## 4H-SiC (space group P63mc), Ti on Si's site next to interstitial N, 4H polytype, charge 0, spin 1/2, on the quasi-cubic site of Si, about Cs symmetry, nucleus: Si with 4 C at 1.85 to 1.90 Å, 4.14 Å from the atom with the most spin, mean of 2 alike
r2SCAN on HSE06 geometries results
remark: the isotropic part lacks core polarization
isotropic ²⁹Si hyperfine coupling a: -10.7 MHz
axial ²⁹Si hyperfine coupling b (A∥ = a + 2b): -1.62 MHz